We ran r2SCAN meta-GGA on the Au_i defect in orthorhombic O3PbZr (remark: this charge state isn't settled) and found that its distance from the Au atom to its nearest neighbour, O (charge +5) is 2.00 Å and its distance from the Au atom to its nearest neighbour, O (charge -5) is 2.67 Å.